clean (-111)-oriented monoclinic ZrO$_{2}$ surface, surface Zr atom (bonded to 6 O, and to O of the adsorbate; 1.1 Å below the adsorbate-free surface's top heavy atom) beside intact adsorbed N2O, surface coverage 0.75 nm⁻² by r2SCAN on r2SCAN+rVV10 geometries => Bader charge of Zr (ground state) 2.65 e, Bader charge of Zr (with the core hole, counting its charge) 2.68 e
amorphous InGaZnO4 (cooled at 270 K/ps), O atom (bonded to 1 In and 2 Ga; 2.46 Å from the defect) at an O vacancy with one H 3.6 Å away (charge -1; as H on metal; the missing O was bonded to 2 In and 1 Ga; the metals nearest to the vacant site are Zn at 1.5 Å, In at 1.9 Å, Zn at 2.1 Å, Zn at 2.6 Å and Ga at 3.0 Å) by HSE06 on r2SCAN geometries (remark: such values missed their lab check; a learned potential made the glass; metals trap two of the electrons, and in HSE06 such forms are almost never as stable as charge +1; includes a lasting rearrangement of the glass) => quadrupole coupling C_Q of ¹⁷O 4.83 MHz
amorphous SiO$_{2}$ with a surface OH density of 4.1 nm⁻², Cl atom (in Cl2Mo; bonded to Mo; Cl-Mo 2.24 Å) of the adsorbed product of the step O-H* + (O)2MoCl3* → (O)3MoCl2* + HCl (earlier: MoCl5 binds at O-H and loses Cl as HCl, then the grafted group loses Cl as HCl to another O-H), surface coverage 0.69 nm⁻² by r2SCAN ΔSCF on r2SCAN+rVV10 geometries (remark: its lab check passed, but had no case like this; one small patch, and a learned potential made the glass; the surface is metastable, as it has a lower form; the product may have lower forms) => core-level Cl 2p3/2 binding energy (from the vacuum level of the adsorbate-free surface, calibrated to one measured line) 205.41 eV
reaction Ir(MeCp)(cod)* → Ir(cyclo[C(CH2)CHCHCHCH])(cod)* + H* on Ir(211) precovered with 7.7 O per nm², 1.82 nm² cell, cod: 1,5-cyclooctadiene by r2SCAN+rVV10//rev-vdW-DF2 (remark: the same calculation in rev-vdW-DF2 missed its lab check on clean surfaces' barriers; an adsorbed state may be short-lived) => activation barrier from the adsorbed reactant 0.65 eV
hexagonal BN, V$_{N}$–C$_{N}$ complex, at the measured lattice, charge +1, spin 1/2, about Cs symmetry, nucleus: C with 3 B at 1.51 to 1.54 Å, part of the defect and with the most spin by r2SCAN on HSE06 geometries => net spin on the atom (in its Voronoi cell) 0.575 electrons
reaction Ir(CH$_{2}$CHCH$_{2}$)(CH$_{2}$CHCH)* → Ir(CH$_{2}$CHCH$_{2}$)* + CH$_{2}$CHCH* on Al/Ir-terminated IrAl(110) precovered with 5.9 AlCl per nm², in-plane cell area 1.02 nm² by RPBE//rev-vdW-DF2 (remark: this method puts whole depositions too far uphill; the layer rearranges into a higher form than its reference, and a lower one may exist; an adsorbed state may be short-lived) => reaction energy (each species adsorbed separately) -2.56 eV
alpha-Al$_{2}$O$_{3}$, Ru$_{Al}$, charge 0, spin 1/2, about C3 symmetry, nucleus: Al with 6 O at 1.84 to 2.02 Å, 2.67 Å from the atom with the most spin by HSE06 (remark: the isotropic part lacks core polarization) => isotropic ²⁷Al hyperfine coupling a 1.76 MHz, axial ²⁷Al hyperfine coupling b (A∥ = a + 2b) 0.89 MHz
InGaZnO$_{4}$ (space group R3m) doped with 1.4×10²¹ cm⁻³ P on 11.1% of the In sites, host crystal with unmixed Ga and Zn layers at its undoped r2SCAN lattice constants, regularly spaced neutral dopants on sites with mirror symmetry only, without spin-orbit effects by HSE06 on r2SCAN geometries (remark: not checked against measurements; another form is close in energy, and other methods may prefer it) => band velocity relative to the undoped band's (corrected for the array's band folding, conduction band, at the level that one electron per dopant would reach) 0.92, spectral weight kept by the unfolded band (conduction band, at the level that one electron per dopant would reach) 86 %, share of the band on P (conduction band, at the level that one electron per dopant would reach) 1.8 %, share of the band on the replaced atom before doping (conduction band, at the level that one electron per dopant would reach) 2.9 %
hydroxylated wurtzite ZnO(0001), with 5.6 bridging OH per nm², Si atom (in SiH3; bonded to 3 H, and to O of the surface) of the adsorbed product of the step O-H* + SiH3(NiPr2) → O-SiH3* + HNiPr2, coverage 0.92 per nm² by HSE06 ΔSCF on r2SCAN+rVV10 geometries (remark: not checked against measurements; the slab has an unscreened polarization field; the product may have lower forms) => core-level Si 2p3/2 binding-energy shift (relative to Si bonded to 3 H and N in gaseous SiH3(NiPr2)) -1.73 eV
tetragonal (P42/nmc) HfO2 with Ca on 3.12% of the cation sites and Nb on 6.25% of the cation sites, stress-free, one quasi-random Hf29Nb2CaO64 cell by HSE06 on r2SCAN+rVV10 geometries (remark: not checked against measurements; the tetragonal cell is distorted, and is tetragonal only on average) => highest filled level relative to the polar Pca21 phase's (aligned at the anions) -0.07 eV, lowest empty level relative to the polar Pca21 phase's (aligned at the anions) 0.18 eV
migration of palladium in the plane of the coincidence interface between Cu(111) and the Ti-terminated (111) face of TiN, domain-matched at 4:3 surface unit cells, 30° twist, TiN carrying strains of -2.4% and -2.4% by RPBE (remark: the same calculation in r2SCAN missed its lab check; an idealized interface; may depend on the cell's width) => segregation energy from its most stable site in bulk Cu (negative if bound) -0.26 eV
non-crystalline In–Ga–Zn oxide with [In]:[Ga]:[Zn] = 5:1:6, O atom (neighbours In at 2.09 Å (which has 5 O), Zn at 2.15 Å (4 O), Zn at 2.16 Å (5 O), In at 2.26 Å (6 O)), quenched, defect-free, sample ID 5 by HSE06 ΔSCF on r2SCAN geometries (remark: not checked against measurements; a learned potential made the glass) => core-level O 1s binding-energy shift (relative to its element's mean in the defect-free film) 0.06 eV
a-In-Zn-O (cation ratio In:Zn = 1:2), O atom (bonded to 2 In and 2 Zn at 2.01 to 2.34 Å), quenched, defect-free, sample ID 5 by r2SCAN with semicore states (remark: such values missed their lab check; a learned potential made the glass) => quadrupole coupling C_Q of ¹⁷O -3.75 MHz
H$_{2}$* + I* → HI* + H* on the silicon-terminated (110) surface of Mo$_{5}$Si$_{3}$ by optB88-vdW//rev-vdW-DF2 (remark: not checked against measurements) => reaction energy (each species adsorbed separately) 1.07 eV
zircon (ZrSiO$_{4}$), P$_{Si}$–N$_{O}$ complex, charge +1, spin 1/2, about Cs symmetry, nucleus: Zr with 7 O at 2.09 to 2.30 Å and 1 N at 2.26 Å, 2.26 Å from the atom with the most spin by r2SCAN on HSE06 geometries (remark: the isotropic part lacks core polarization; in a test radical the isotropic part was over 25% off the all-electron value) => axial ⁹¹Zr hyperfine coupling b (A∥ = a + 2b) 1.05 MHz
reaction RhCp(CO)2* → Rh(CO)2* + (Cp)* on Rh(211) precovered with 7.3 CO per nm², in-plane cell area 1.78 nm² by rev-vdW-DF2 (remark: the barrier may be too high, as the path starts above the reactants' lowest state) => Rh-C distance in the transition state (breaking bond) 2.44 Å, magnitude of the transition state's imaginary frequency (rigid slab) 58 cm-1, net Bader charge on the adsorbate in the transition state -0.12 e, zero-point correction to the forward barrier 0.00 eV
an extra Na atom in amorphous Y2O3, charge +1, Fermi level at mid-gap, mean over cells' lowest sites by r2SCAN+rVV10 on r2SCAN geometries (remark: not checked against measurements; a learned potential made the glass; the glass settled further in some cells) => solution energy (against bulk Na) -1.64 eV
solid Os(C9H12)(acac)2 (C9H12 has SMILES C1=CC2CC=CC(C1)C2), molecular solid in P-1, primitive cell of 2 formula units, assumed to pack like the corresponding ruthenium compound by rev-vdW-DF2 (remark: this method missed its lab check on differences between like compounds; melting and decomposition are ignored; this method overstates metal-organics' vapor pressures, on average over tenfold; this functional's sublimation energies depend on the pseudopotentials) => log10 of the vapor pressure in Pa (25 °C) -5.4, log10 of the vapor pressure in Pa (125 °C) 0.4, log10 of the vapor pressure in Pa (175 °C) 2.3, log10 of the vapor pressure in Pa (225 °C) 3.9, sublimation temperature at a vapor pressure of 1 Torr 442 K
amorphous In-Ga oxide (In:Ga = 2:1), random atom, defect-free by HSE06 ΔSCF on r2SCAN geometries (remark: not checked against measurements; a learned potential made the glass) => core-level O 1s binding-energy shift (relative to its element's mean in the defect-free film, mean over 64 sites) 0.03 eV, core-level O 1s binding-energy shift (relative to its element's mean in the defect-free film, lowest of 64 sites) -0.71 eV, core-level O 1s binding-energy shift (relative to its element's mean in the defect-free film, highest of 64 sites) 1.05 eV, scatter (1σ) of the core-level O 1s binding-energy shift (over 64 sites) 0.42 eV, core-level O 1s binding-energy shift (relative to its element's mean in the defect-free film, mean over the 10 sites where it's bonded to 2 In and 1 Ga) -0.19 eV, core-level O 1s binding-energy shift (relative to its element's mean in the defect-free film, mean over the 10 sites where it's bonded to 2 In and 2 Ga) 0.51 eV
amorphous In-Zn oxide (In:Zn = 2:1), In atom (bonded to 5 O; 3.96 Å from the defect) at interstitial H (charge -1; as H on metal; nearest metals Zn at 1.6 Å, Zn at 2.4 Å, In at 2.7 Å, In at 3.3 Å and In at 3.4 Å) by r2SCAN (remark: such values missed their lab check, which had only other elements; a learned potential made the glass; usually not the lowest form at this charge) => quadrupole coupling C_Q of ¹¹⁵In -230 MHz, field-gradient asymmetry η 0.67
inward diffusion of O at the Mo/Si-terminated tetragonal MoSi2(110) surface, the most weakly bound atom of an adsorbed layer of 5.6 O atoms/nm² (3 per cell), with the others left on the surface, from its most stable site up to 2.15 Å deep to that 2.15 to 4.3 Å deep by rev-vdW-DF2 + harmonic transition-state theory (remark: not checked against measurements; metastable, as a structure with another adatom moved lies lower) => log10 of the rate constant in s⁻¹ (200 °C) -16.9, log10 of the rate constant in s⁻¹ (300 °C) -11.7, log10 of the rate constant in s⁻¹ (400 °C) -8.0
CH$_{2}$CHCHO* → CH$_{2}$CHCO* + H* on Ni(111) by harmonic transition-state theory on RPBE//rev-vdW-DF2 => log10 of the forward rate constant in s⁻¹ (200 °C) 8.5, log10 of the forward rate constant in s⁻¹ (300 °C) 9.3, log10 of the forward rate constant in s⁻¹ (400 °C) 9.9, log10 of the backward rate constant in s⁻¹ (300 °C, per site at unit coverages) 8.5, log10 of the reaction probability per collision from the gas (300 °C) -5.2
dissociation of adsorbed CH$_{3}$C(CH)C(CH$_{2}$)CH$_{3}$ into adsorbed CH$_{3}$C(CH)C(CH)CH$_{3}$ and H on the Al/Ru-terminated RuAl(110) surface by harmonic transition-state theory on rev-vdW-DF2 (remark: this method missed its lab check on barriers) => log10 of the forward rate constant in s⁻¹ (200 °C) 9.7, log10 of the forward rate constant in s⁻¹ (300 °C) 10.3, log10 of the forward rate constant in s⁻¹ (400 °C) 10.7, log10 of the backward rate constant in s⁻¹ (300 °C, per site at unit coverages) 5.8
non-crystalline In–Ga–Zn oxide with [In]:[Ga]:[Zn] = 3:1:1, O atom (bonded to 3 In and 1 Zn; 3.74 Å from the defect) at an O vacancy (charge +2; the missing O was bonded to 3 In; nearest metals In at 2.4 Å, In at 2.5 Å, In at 3.0 Å, Zn at 3.1 Å and In at 3.2 Å) by r2SCAN (remark: not checked against measurements; a learned potential made the glass; without the cell's charged background, about 0.2 eV higher per unit of positive charge; with the core hole its sign may differ) => initial-state O 1s binding-energy shift (relative to its element's mean in the defect-free film) -0.39 eV, initial-state O 1s binding-energy shift (relative to the same atom without the defect) -0.05 eV
La$_{2}$Si$_{2}$O$_{7}$ glass, reaction Si-O + H2 → Si-H + H-O of one molecule with one Si-O bond, at one 1.64 Å bond picked for a low product, with the attacked Si bonded to 4 O, and the leaving O to 1 Si and 2 La at angles of 96° and 108° to the bond, with the molecule beside it, before it reacts by r2SCAN+rVV10 (remark: a learned potential made the glass; other bonds change too) => Bader charge of the attacked Si 3.20 e, Bader charge of the leaving O -1.52 e, Bader charge of the molecule's attacking H -0.07 e, Bader charge of the transferred H 0.04 e
stibnite (Sb$_{2}$S$_{3}$), Gd$_{Sb}$, substitutional on Wyckoff letter c (multiplicity 4), sulfur coordination number 5, mean neighbour distance 2.70 Å by DD-RSH-CAM (remark: this charge state isn't settled) => distance from the Gd atom to its nearest neighbour, S (charge +2) 2.73 Å, displacement of the Gd atom from the lattice site (charge +2) 0.92 Å, distance from the Gd atom to its nearest neighbour, S (charge 0) 2.81 Å, displacement of the Gd atom from the lattice site (charge 0) 0.51 Å, distance from the Gd atom to its nearest neighbour, S (charge -2) 2.67 Å, displacement of the Gd atom from the lattice site (charge -2) 0.35 Å
clean Cu$_{2}$O(111), ordered monolayer of the carboxylic acid C12H25NO2 (R-COOH → RCOO* + H*, R = 11-aminoundecyl, H* on a surface anion), 3.23 molecules/nm², 1 per cell by rev-vdW-DF2 (remark: this kind of calculation missed its lab check; a non-stoichiometric surface may be more stable; protons moved, so the layer isn't quite the equation's product; includes a rearrangement of the surface) => monolayer thickness (from the uncoated surface's top atom to the molecules', not counting H) 11.3 Å
bare tetragonal SrTiO3(001), SrO-ended, ordered monolayer of the amine C8H19N (R-NH2 → RNH2*, R = octyl), 4.95 molecules per nm², 3 per cell by BEEF-vdW on rev-vdW-DF2 geometries (remark: this kind of calculation missed its lab check; such changes were mostly too negative) => change in work function on coating (the step in the vacuum level, with no band bending) -0.55 eV
CoSi (P2$_{1}$3), unsupported (111) film with a thickness of 0.76 nm, made, asymmetric 12-layer slab, Co-terminated top cut 0.71 Å above the underlying Si layer, ordered F adlayer of 3 atoms nm⁻² on top, 300 K, transport direction [1-21] by PBEsol on rescaled r2SCAN geometries (remark: not checked against measurements; functionals differ widely on its moments) => ballistic conductance per width 2.75 G₀/nm, ballistic conductance per cross-sectional area 0.280 ×10¹⁵ S/m², ratio to the bulk's ballistic conductance per area 3.65, ratio to the bulk's conductivity (at the same constant relaxation time) 2.53, share of the ballistic conductance in the majority spin channel 43 %, ratio to the clean film's ballistic conductance (along the same crystal direction) 0.985
H-terminated Ge(100)-(2×1) (one H per dimer atom), F atom (in F2N; bonded to N; one of 2 alike) of reacted NF3 (split into F2N (on Ge) and F (on Ge)), surface coverage 0.78 nm⁻² by r2SCAN ΔSCF on r2SCAN+rVV10 geometries (remark: not checked against measurements; other products may be lower) => initial-state part of the F 1s shift (relative to F bonded to N in gaseous NF3) -1.83 eV
zinc-blende GaAs (F-43m), Si on Ga's site next to a vacancy of Ga, charge -1, spin 1/2, about C1 symmetry, nucleus: Ga with 4 As at 2.45 to 2.48 Å, 2.45 Å from the atom with the most spin by PBEsol on HSE06 geometries => net spin on the atom (in its Voronoi cell) 0.016 electrons
Mo2C (Pbcn), Sc migration by the vacancy mechanism, on Mo's site, paired with a vacancy of Mo, axes a < c < b, rich limits set by the pure elements or spontaneous vacancies, ignoring other compounds by r2SCAN (remark: this method missed its lab check; diffusion in real samples may be far faster) => activation energy of diffusion with equilibrium vacancies (Mo-rich) 5.09 eV, activation energy of diffusion with equilibrium vacancies (C-rich) 4.84 eV